{"compound": "monoclinic HfO2", "space_group": "P21/c", "system": "C on O's site next to N on O's site, charge +1, on the O site with 3 Hf at 2.04 to 2.14 Å, atom: C with 1 N at 1.30 Å and 4 Hf at 2.31 to 2.84 Å, part of the defect", "method": "r²SCAN ΔSCF", "remark": "such values missed their lab check", "C 1s core-level shift with respect to the carbon interstitial in the +4 charge state [eV]": -7.79, "initial-state C 1s binding-energy shift with respect to the C interstitial with charge +4 [eV]": -6.42, "final-state screening term in ΔE_B(C 1s) relative to C_i(q = +4) [eV]": -1.37}
{"compound": "gas-phase DI process e⁻ + IrI(CO)2 → 2e⁻ + IrI(CO)⁺ + CO", "method": "r²SCAN-D4//ωB97X-D3(BJ)", "remark": "not checked against measurements", "thermodynamic energy threshold E_thr at 0 K [eV]": 11.43}